DFT results

When the reaction In(CH3)2* → InCH3* + CH3* (decomposition of an adsorbed fragment; the group's CH3 moves to a surface Ge atom that is bonded to its site, and its In atom bonds to a surface Ge atom that is two bonds from its site) at neighbouring atoms of two dimers in one row (Ge-In(CH3)2 and Ge-CH3) on Ge(001)-(2×1), bare except at the reaction site (slab model with a 2.56 nm² lateral cell) is calculated with HSE06-D3(BJ)//r2SCAN+rVV10 (remark: r2SCAN+rVV10 missed its lab check on barriers; a lower path may exist; the surface rearranged as it relaxed), the activation barrier is 0.77 eV and the barrier for the reverse reaction is 1.72 eV.
We ran optB88-vdW//r2SCAN+rVV10 on the reaction NH2* + OctSH → C8H17S* + NH3 (OctSH = 1-octanethiol) on NH2/NH-terminated amorphous Si3N4 (4.3 NH2/nm², 4.3 NH/nm²) (2.33 nm² of surface per supercell) (remark: r2SCAN+rVV10 missed its lab check on barriers; its edge-sharing tetrahedra may be unusually reactive; one patch of a glass that a learned potential made; the slab has a lower form) and found that its surface reaction barrier starting from the adsorbed state is 1.08 eV and its saddle-point energy relative to the isolated reactants is -0.15 eV.
We ran r2SCAN+rVV10 on the etch step (*O)3SiCl + H2O(g) → (*O)2SiCl(OH) + *OH (H2O breaking the Si-O back bond) on α-cristobalite SiO2(101) with 4.9 single silanols per nm² (1.63 nm² cell) (remark: this method missed its lab check on barriers; a higher saddle may lie on the way) and found that its E_act (adsorbed reactants → TS) is 1.70 eV, its ΔETS vs. isolated reactants is 1.03 eV and its reverse activation barrier is 1.14 eV.
When the reaction AsH3(g) → AsH2* + H* (dissociative adsorption) at the two atoms of the upper terrace's last dimer (bare Si and bare Si) on H-covered Si(001)-(2×1) with rebonded SB step edges, apart from the reacting sites (slab model with a 4.73 nm² lateral cell) is calculated with HSE06-D3(BJ)//r2SCAN+rVV10 with a ωB97M-V cluster correction (remark: r2SCAN+rVV10 missed its lab check on barriers), the barrier height referenced to the adsorbed state is 0.66 eV, the energy of the transition state above the separated reactants is -0.07 eV and the barrier for the reverse reaction is 2.54 eV.
When the reaction Si-N + H2 → Si-H + H-N of one molecule with one Si-N bond in Si2N2O in the amorphous state (via the lowest-energy TS located among the bonds studied) is calculated with r2SCAN on r2SCAN+rVV10 geometries (remark: barely checked against measurements; a learned potential made the glass; probably about 0.2 eV too low, to judge by coupled cluster on molecules), the ΔE‡ relative to the molecule's lowest minimum beside the bond is 0.54 eV.
When the reaction Et* + H* → C2H6 (ligand's removal by adsorbed hydrogen; following C2H6 → Et* + H*) on clean Ru(0001) (slab model with a 1.01 nm² lateral cell) is calculated with rev-vdW-DF2//r2SCAN+rVV10 (remark: not checked against measurements), the activation barrier is 0.87 eV and the Ea,rev (from adsorbed products) is 0.60 eV.
We ran HSE06-D3(BJ)//r2SCAN+rVV10 on the reaction AsH3(g) → AsH2* + H* (dissociative adsorption) at the two atoms of one dimer (bare As and bare As) on clean GaAs(001)-β2(2×4) (the dimer is a top one, 2.55 nm² cell) (remark: r2SCAN+rVV10 missed its lab check on barriers; a higher saddle may lie on the way; the adsorbed state is at another site) and found that its barrier height referenced to the adsorbed state is 2.48 eV.
We ran r2SCAN+rVV10 on the reaction O-H* + Ru(EtCp)2 → O-Ru(EtCp)* + EtCpH (Ru(EtCp)2 = bis(ethylcyclopentadienyl)ruthenium) at a full inhibitor layer of (dimethylamino)trimethylsilane (bound by SiMe3(NMe2) + H* → SiC3H9* + C2H7N; 3.4 per nm²) on a-InGaZnO4 with a surface OH coverage of 6.9 per nm² (1.16 nm² of surface per supercell) (remark: not checked against measurements; crowded by its periodic images; from a constrained structure, not a true saddle; one patch of a glass that a learned potential made; the slab has a lower form) and found that its surface reaction barrier starting from the adsorbed state is 5.13 eV.
When the ligand transfer O* + SOCl2 → O-SOCl* + Cl*, which hands Cl to a top Sn atom (originally bonded to 5 O) on (110) face of rutile SnO2 without adsorbates (periodic surface cell, 1.29 nm² in area) is calculated with r2SCAN+rVV10 (remark: not checked against measurements; a barrierless path may exist; a lower path may exist; sensitive to the slab's thickness), the E(TS) − E(adsorbed state) is 0.04 eV, the ΔETS (relative to the separated reactants) is -0.99 eV and the reverse activation barrier, Ea,rev is 1.93 eV.
We ran rev-vdW-DF2//r2SCAN+rVV10 on the etch step HF(g) → F (on 3 Re) + H (on 3 Re) (HF breaking its H-F bond) on bare Re(0001) (1.05 nm² cell) (remark: not checked against measurements) and found that its E(TS) − E(adsorbed state) is 0.24 eV, its ΔETS (relative to the separated reactants) is 0.02 eV, its reverse activation barrier, Ea,rev is 1.23 eV and its Ea,overall (largest rise from any state to a later one) is 0.24 eV.
When the reaction C4H10N* + H2O → BuNH2 + OH* at a full inhibitor layer of butylamine (bound by BuNH2 + OH* → C4H10N* + H2O; 4.2 per nm²) on a-HfO2 with a surface OH coverage of 6.7 per nm² (1.19 nm² of surface per supercell) is calculated with rev-vdW-DF2//r2SCAN+rVV10 (remark: r2SCAN+rVV10 missed its lab check on layers' densities and losses; a higher saddle may lie on the way; a lower path may exist; an unconfirmed saddle; one patch of a glass that a learned potential made), the surface reaction barrier starting from the adsorbed state is 0.92 eV and the saddle-point energy relative to the isolated reactants is 0.17 eV.
When the etch step (*Ge)2(*GeF)SiF + HF(g) → (*Ge)(*GeF)SiF2 + *GeH (HF breaking the Si-Ge back bond) on Si0.5Ge0.5(100)-(2×1):F (one F per dimer atom) (fourfold-coordinated Si, initially 1.59 Å from F and 2.38/2.38/2.46 Å from its Ge neighbors, 2.38 Å bond dissociates, 1.22 nm² simulation cell) is calculated with HSE06-D3(BJ)//r2SCAN+rVV10 with a ωB97M-V cluster correction (remark: r2SCAN+rVV10 missed its lab check on barriers; one random arrangement of the alloy), the E_act (adsorbed reactants → TS) is 1.70 eV, the ΔETS vs. isolated reactants is 1.18 eV and the reverse activation barrier is 1.91 eV.
When the ligand transfer F* + Hhfac → hfac* + HF, which hands hfac to the added Hf atom (originally bonded to 6 F) on HfF4(100) with a single extra HfF4 formula unit (periodic surface cell, 1.52 nm² in area) is calculated with rev-vdW-DF2//r2SCAN+rVV10 (remark: r2SCAN+rVV10 missed its lab check on barriers; a lower path may exist), the E(TS) − E(adsorbed state) is 0.89 eV, the ΔETS (relative to the separated reactants) is -0.11 eV and the reverse activation barrier relative to the adsorbed products is 0.26 eV.
When the reaction [C5H4N]* + Mo(PhEt)2 → [C5H4N]Mo(PhEt)* + PhEt (Mo(PhEt)2 = bis(ethylbenzene)molybdenum) at a full inhibitor layer of pyridine (bound by pyridine → C5H4N* + ½ H2; 4.5 per nm²) on clean (100)-oriented TiN surface (1.78 nm² of surface per supercell) is calculated with optB88-vdW//r2SCAN+rVV10 (remark: not checked against measurements; from a constrained structure, not a true saddle; its electronic state is in doubt), the surface reaction barrier starting from the adsorbed state is 6.07 eV.
We ran HSE06-D3(BJ)//r2SCAN+rVV10 on the etch step (*C)3CH + H2O(g) → (*C)3C(OH) + H2(g) (H2O replacing H) on diamond(111), with one H on each top C atom (periodic surface cell, 0.88 nm² in area) (remark: r2SCAN+rVV10 missed its lab check on barriers) and found that its E(TS) − E(adsorbed state) is 4.45 eV, its ΔETS (relative to the separated reactants) is 4.34 eV, its reverse activation barrier relative to the adsorbed products is 3.44 eV and its max_(i<j) (Ej − Ei) along the reaction path, including desorption is 4.45 eV.
We ran RPBE//r2SCAN+rVV10 on the etch step HBr(g) → Br (on 1 Co and 1 Si) + H (on 1 Co and 1 Si) (HBr breaking its H-Br bond) on bare (111) face of CoSi2 whose outermost trilayer is Si–Co–Si (periodic surface cell, 1.10 nm² in area) (remark: not checked against measurements) and found that its E(TS) − E(adsorbed state) is 0.28 eV, its ΔETS (relative to the separated reactants) is 0.30 eV and its reverse activation barrier, Ea,rev is 1.45 eV.